crystal & space group & method & result \\
\hline
TiTa4Nb3 & Pmmm & r²SCAN & ρ × λ (worst axis) 10.4 ×10⁻¹⁶ Ω m² \\
orthorhombic CsGaCl$_{4}$ (cesium tetrachlorogallate) & Pnma & r²SCAN+rVV10 shifted to the HSE06 gap & direct-transition absorption onset at α = 1 × 10⁴ cm⁻¹ 6.25 eV; calculated offset of the absorption onset above the band gap 0.11 eV; direct-transition absorption onset at α = 10 × 10⁴ cm⁻¹ 6.62 eV; linear absorption coefficient (direct transitions, 589 nm) 0.00 per μm; photovoltaic efficiency limit of a 0.5 μm film from direct optical transitions 0.0 % \\